First-principles data

Crystal & System & Functional & Remark & Result \\
\hline
Ir atom inserted into amorphous ZrO2 & q = -1, midgap Fermi level, mean over the most stable site in each supercell & PBEsol on r2SCAN geometries & not checked against measurements; a learned potential made the glass & incorporation energy with respect to bulk Ir 3.72 eV; dissolution energy with respect to a free Ir atom -4.66 eV \\
CH3-capped (101) facet of SiO2 in the α-cristobalite phase with 4.9 Si–CH3 bonds per nm² & O atom (in O4Ru; bonded to Ru, and to C of the surface) of reacted RuO4 (turned into CH3O4Ru (with CH3 from the slab, on Si)), areal coverage of 0.61 per square nanometer & r2SCAN ΔSCF on r2SCAN+rVV10 geometries & not checked against measurements; other products may be lower & O 1s BE shift, initial-state part (reference: O bonded to Ru in gas-phase RuO4) -1.10 eV \\